According to vdW-DF-cx, Zr2SeTe2S in Cm (remark: doubtful: it includes the strain energy of another functional's geometry) has an energy of formation of -1.28 eV per atom.